Formula; Symmetry; System; Method; Remark; Fermi contact term for ⁶⁹Ga [MHz]; Dipolar hyperfine coupling T(⁶⁹Ga) (A∥ = A_iso + 2T) [MHz]
β-gallium(III) oxide; C2/m, No. 12; complex of a carbon substitutional on oxygen and a magnesium substitutional on gallium, charge +2, spin 1/2, on the O site with 3 Ga at a mean 1.91 Å and the Ga site with 6 O at a mean 2.00 Å, about C1 symmetry, nucleus: Ga with 3 O at 1.81 to 1.86 Å and 1 C at 2.01 Å, 2.01 Å from the atom with the most spin; DD-PBE0 on HSE06 geometries; the isotropic part lacks core polarization; 60.6; 15.4
gallium(III) arsenide; -; complex of gallium on the arsenic site and a vacant arsenic site, charge 0, spin 1/2, about C1 symmetry, nucleus: Ga with 3 As at 2.47 to 2.50 Å and 1 Ga at 2.58 Å, 2.58 Å from the atom with the most spin; PBEsol on HSE06 geometries; the isotropic part lacks core polarization; 386; 24.5
gallium(III) nitride; -; complex of an aluminum substitutional on gallium and a manganese substitutional on gallium, charge +1, spin 3/2, about C1 symmetry, nucleus: Ga with 4 N at 1.93 to 1.95 Å, 3.24 Å from the atom with the most spin; HSE06 hybrid DFT; the isotropic part lacks core polarization; 22.1; 1.83
gallium(III) phosphide; -; complex of a vacant phosphorus site and an interstitial hydrogen atom, charge -1, spin 1/2, about Cs symmetry, nucleus: Ga with 4 P at 2.36 to 2.37 Å, 3.96 Å from the atom with the most spin, mean of 2 alike; r2SCAN on HSE06 geometries; "the isotropic part lacks core polarization; in a test radical the isotropic part was over 25% off the all-electron value"; 98.4; 5.14